crystal, space group, method, remark, result
Rb2K2Na4SeS3, I4mm, LMBJ, doubtful, hole effective mass m_h* harmonically averaged over directions 2.342 m_0
Ag3 Nb1 Se4, P-43m, optB88-vdW, -, hole effective mass m_h* harmonically averaged over directions 0.671 m_0
Au1 Br2 Cl4 Fr2 Sc1, I4/mmm, AM05, -, hole effective mass m_h* harmonically averaged over directions 0.924 m_0
O8 Pb2 Si1 Sn1, Immm, DFT-r2SCAN, -, hole effective mass m_h* harmonically averaged over directions 1.624 m_0
KBaHgAs, F-43m, TASK, -, hole effective mass m_h* harmonically averaged over directions 0.417 m_0
Ag1 Al2 Cu1 O4, P-6m2, PBEsol+D3(BJ), doubtful, hole effective mass m_h* harmonically averaged over directions 1.945 m_0
BeCuF4, P21/c, DFT-PBEsol, doubtful, hole effective mass m_h* harmonically averaged over directions 4.125 m_0
Cd1 Mg3 S1 Se2 Te1, Cm, LAK, doubtful, hole effective mass m_h* harmonically averaged over directions 0.600 m_0
Hg1 Pb2 Se2 Te1, P-3m1, r²SCAN-L, doubtful: the gap is so narrow that the bands may be inverted, hole effective mass m_h* harmonically averaged over directions 0.640 m_0
Ba1 Si1 Te3, P-1, DFT (LDA), doubtful, hole effective mass m_h* harmonically averaged over directions 0.469 m_0
K1 S2 Tl1, P-6m2, PBEsol+D3(BJ), doubtful, hole effective mass m_h* harmonically averaged over directions 1.156 m_0
Cr4Se5S3, Cm, rVV10+U, -, hole effective mass m_h* harmonically averaged over directions 2.139 m_0
As2 In2 O1 Rb2, C2/m, DFT-PBEsol, doubtful, hole effective mass m_h* harmonically averaged over directions 0.321 m_0
As4 Mg5 Sr1, P-3m1, r²SCAN+rVV10, -, hole effective mass m_h* harmonically averaged over directions 0.266 m_0
In2 Sb2 Se5 Te1, Pm, PBEsol+D3, -, hole effective mass m_h* harmonically averaged over directions 0.345 m_0
ordered ZnSe0.2Te0.8, I-4, DFT-PBEsol, -, hole effective mass m_h* harmonically averaged over directions 0.190 m_0; G_VRH 24.97 GPa; Young's modulus E in the Hill approximation 64.72 GPa; elastic tensor component C11 80.66 GPa; elastic tensor component C12 35.81 GPa
tetragonal LiInO2, -, DFT-r2SCAN, -, hole effective mass m_h* harmonically averaged over directions 0.964 m_0
MgPbP2O8, C2/m, r²SCAN+rVV10, -, hole effective mass m_h* harmonically averaged over directions 2.018 m_0
ordered In0.6Al0.4As, Imm2, MVS, -, hole effective mass m_h* harmonically averaged over directions 0.269 m_0
Br1 Ca1 P1 Sr1, R3m, DFT-r2SCAN, -, hole effective mass m_h* harmonically averaged over directions 0.810 m_0
InAl6Sb7, R3m, DFT-r2SCAN, -, hole effective mass m_h* harmonically averaged over directions 0.236 m_0; G_VRH 30.77 GPa; Young's modulus E in the Hill approximation 77.53 GPa; elastic tensor component C11 99.98 GPa; elastic tensor component C12 33.36 GPa
SnGeSi4, Imm2, DFT-r2SCAN, -, hole effective mass m_h* harmonically averaged over directions 0.166 m_0; G_VRH 56.26 GPa; Young's modulus E in the Hill approximation 136.8 GPa; Poisson's ratio (Voigt–Reuss–Hill average) 0.216; Vickers hardness (empirical model) 8.496 GPa
Al4 N3 P1, Cm, DFT-r2SCAN, -, hole effective mass m_h* harmonically averaged over directions 0.401 m_0; ω_max(Γ) of the simulation cell 661.0 cm^-1
Al1 In1 N5 Sc3, Imm2, r²SCAN+SOC, -, hole effective mass m_h* harmonically averaged over directions 0.480 m_0
Cd1 Cu2 S4 Ti1, I-42m, DFT-r2SCAN, -, hole effective mass m_h* harmonically averaged over directions 1.124 m_0
Cd1 F4 Tl2, I4/mmm, DFT-PBEsol, doubtful, hole effective mass m_h* harmonically averaged over directions 1.578 m_0
F2 O2 Pb2 Sr1, C2/m, rVV10, -, hole effective mass m_h* harmonically averaged over directions 1.797 m_0; G_VRH 10.98 GPa; Young's modulus E in the Hill approximation 29.69 GPa; Poisson's ratio (Voigt–Reuss–Hill average) 0.351
Ge5 S1 Se2 Te2, I4mm, DFT-r2SCAN, -, hole effective mass m_h* harmonically averaged over directions 0.094 m_0
Br6 La1 Na1 Sr1, P3, DFT-PBEsol, doubtful, hole effective mass m_h* harmonically averaged over directions 0.911 m_0
Cd2 Mg2 S5 Se1 Zn2, P1, DFT-HSE06, -, hole effective mass m_h* harmonically averaged over directions 0.473 m_0; G_VRH 22.94 GPa; Young's modulus E in the Hill approximation 61.25 GPa; ω_max(Γ) of the simulation cell 348.4 cm^-1; ΔE_mix vs. Cm MgCdZnSe3 and Cm MgCdZnS3 -0.213 meV per atom; Poisson's ratio (Voigt–Reuss–Hill average) 0.335
Sr3SeTe2, Immm, BLYP, -, hole effective mass m_h* harmonically averaged over directions 0.402 m_0
Br6 Li2 Th1, P-31m, BEEF-vdW, doubtful, hole effective mass m_h* harmonically averaged over directions 1.738 m_0